Computed values

Task: estimate the HSEsol result for 1T-ZrS2 [P-3m1] (remark: the highest polar mode's).
Answer: TO phonon wavenumber at the Brillouin zone centre 342 1/cm

Q: What does RPBE give for Na2Ti3O7 [P21/m] (remark: the highest polar mode's)?
A: The TO phonon wavenumber at the Brillouin zone centre is 853 1/cm.

Task: estimate the B3LYP result for fluorite-type SrCl2 [Fm-3m].
Answer: TO phonon wavenumber at the Brillouin zone centre 124 1/cm
When it is measured, the zone-centre TO phonon is 141 cm⁻¹ (fluorite, F1u mode, infrared).

Q: What does MS2 give for β-MnS [F-43m]?
A: The TO phonon wavenumber at the Brillouin zone centre is 294 1/cm.